Calculated properties

Q: What does r²SCAN+rVV10 give for Ba5SrAs4 (Immm)?
A: The reflectivity at 450 nm is 35 %, the reflectivity at 550 nm is 34 %, the reflectivity at 633 nm is 31 % and the reflectivity at 650 nm is 31 %.

Q: What does DFT (r2SCAN) give for orthorhombic AlAg3Mg2 (No. 65)?
A: The reflectivity at 450 nm is 76 %, the reflectivity at 550 nm is 67 %, the reflectivity at 633 nm is 63 % and the reflectivity at 650 nm is 62 %.

Task: estimate the DFT (r2SCAN) result for rhombohedral Al5Ag12Sr2 (No. 166).
Answer: reflectivity at 450 nm 64 %, reflectivity at 550 nm 71 %, reflectivity at 633 nm 76 % and reflectivity at 650 nm 76 %

Task: estimate the DFT (r2SCAN) result for monoclinic AuNiSb4 (No. 14).
Answer: reflectivity at 450 nm 66 %, reflectivity at 550 nm 66 %, reflectivity at 633 nm 65 % and reflectivity at 650 nm 65 %